Simulation summary

Within r²SCAN, cubic LaInF₆ (Fm3̄m) is found to have a mean electronic relative permittivity of 1.959, a long-wavelength refractive index (mean over directions) of 1.400 and a birefringence (extraordinary less ordinary index) of 0.000.
cubic GaNbO₄ (F4̄3m) was studied in LDA, where its mean electronic relative permittivity equals 2.459, its long-wavelength refractive index (mean over directions) equals 1.568 and its birefringence (extraordinary less ordinary index) equals 0.000.
trigonal Mg₂Cd₄S₃Se₃ (P3m1) (+1% biaxial strain parallel to (0001)) was studied in r2SCAN+D3(BJ)-ATM, where its mean electronic relative permittivity equals 5.182 and its long-wavelength refractive index (mean over directions) equals 2.276.
tetragonal Ba₂Sr₄ZrO₈ (I4/mmm) was studied in PBEsol, where its mean electronic relative permittivity equals 3.806, its long-wavelength refractive index (mean over directions) equals 1.951 and its birefringence (extraordinary less ordinary index) equals -0.002.
monoclinic KNaYScSe₄ (P2/m) was studied in SOGGA, where its mean electronic relative permittivity equals 6.450 and its long-wavelength refractive index (mean over directions) equals 2.540.
K4H2O2BrCl (Pm) was studied in EV93, where its mean electronic relative permittivity equals 2.301 and its long-wavelength refractive index (mean over directions) equals 1.517.
Within PBEsol, hexagonal YN (P6₃/mmc) (+4.5% [11̄00]/[112̄0] shear strain) (remark: doubtful) is found to have a mean electronic relative permittivity of 7.661 and a long-wavelength refractive index (mean over directions) of 2.768.
Within PBEsol, trigonal Ga₄Al₂As₃P₃ (P3m1) (remark: doubtful) is found to have a mean electronic relative permittivity of 10.60, a mean lattice thermal conductivity at 300 K of 33.18 W/(m K), a lattice thermal conductivity across the c axis at 300 K of 38.85 W/(m K), a lattice thermal conductivity along the c axis at 300 K of 21.84 W/(m K), a mean lattice thermal conductivity at 300 K with a single isotope of each element of 33.89 W/(m K) and a long-wavelength refractive index (mean over directions) of 3.256.
orthorhombic LaYBi₂O₄Se₂ (Amm2) was studied in r²SCAN, where its mean electronic relative permittivity equals 7.640 and its long-wavelength refractive index (mean over directions) equals 2.764.
Within PBEsol, orthorhombic RuTeSe (Pmn2₁) (remark: doubtful) is found to have a mean electronic relative permittivity of 19.96, a mean lattice thermal conductivity at 300 K of 23.40 W/(m K), a mean lattice thermal conductivity at 300 K with a single isotope of each element of 26.48 W/(m K) and a long-wavelength refractive index (mean over directions) of 4.467.
Within LDA, trigonal KInMo₂O₈ (P3̄m1) is found to have a mean electronic relative permittivity of 3.107, a long-wavelength refractive index (mean over directions) of 1.763 and a birefringence (extraordinary less ordinary index) of -0.063.
HgN2 (C2/m) was studied in PBEsol (remark: doubtful: two programs disagree under PBEsol), where its mean electronic relative permittivity equals 6.491 and its long-wavelength refractive index (mean over directions) equals 2.548.
Si2GeS6 (Fdd2) was studied in r²SCAN, where its mean electronic relative permittivity equals 4.165 and its long-wavelength refractive index (mean over directions) equals 2.041.
Within r2SCAN+D3(BJ), tetragonal Ga₂AlBP₄ (I4̄2m) is found to have a mean electronic relative permittivity of 9.214 and a long-wavelength refractive index (mean over directions) of 3.035.
tetragonal AgZnAsO₄ (I4̄) was studied in HLE16, where its mean electronic relative permittivity equals 2.745, its long-wavelength refractive index (mean over directions) equals 1.657 and its birefringence (extraordinary less ordinary index) equals -0.046.
Within r2SCAN+D3(BJ)-ATM, trigonal SrZn₂F₆ (P3̄1m) (+1% axial strain in the [11̄00] direction) is found to have a mean electronic relative permittivity of 2.183 and a long-wavelength refractive index (mean over directions) of 1.477.
Within PBEsol, triclinic Au₂AlGaSSe₃ (P1) (remark: doubtful) is found to have a mean electronic relative permittivity of 9.776 and a long-wavelength refractive index (mean over directions) of 3.127.
Within r²SCAN, tetragonal Cs₂GeF₂Cl₄ (I4/mmm) (+2% biaxial strain parallel to (001)) is found to have a mean electronic relative permittivity of 2.404, a long-wavelength refractive index (mean over directions) of 1.550 and a birefringence (extraordinary less ordinary index) of -0.058.
Within PBEsol, CdZn4SSe4 (R3m) (remark: doubtful) is found to have a mean electronic relative permittivity of 7.376, a mean lattice thermal conductivity at 300 K of 5.871 W/(m K), a lattice thermal conductivity across the c axis at 300 K of 6.647 W/(m K), a mean lattice thermal conductivity at 300 K with a single isotope of each element of 6.029 W/(m K) and a long-wavelength refractive index (mean over directions) of 2.716.
Within PBEsol, triclinic PbCd₅Te₂S₄ (P1) is found to have a mean electronic relative permittivity of 7.327 and a long-wavelength refractive index (mean over directions) of 2.707.
monoclinic Na₃LaAc₂Te₆ (C2/m) was studied in PBEsol, where its mean electronic relative permittivity equals 7.057 and its long-wavelength refractive index (mean over directions) equals 2.657.
Within PBEsol, BaCa3H4N4 (I4mm) is found to have a mean electronic relative permittivity of 4.957, a long-wavelength refractive index (mean over directions) of 2.227 and a birefringence (extraordinary less ordinary index) of -0.106.
Within r²SCAN, orthorhombic SrGaAlTe₂S₂ (Pnc2) is found to have a mean electronic relative permittivity of 5.517 and a long-wavelength refractive index (mean over directions) of 2.349.
Within PBEsol, orthorhombic InGaO₃ (Pcca) (at the lattice parameters of BiGaO₃) (remark: doubtful) is found to have a mean electronic relative permittivity of 5.486 and a long-wavelength refractive index (mean over directions) of 2.342.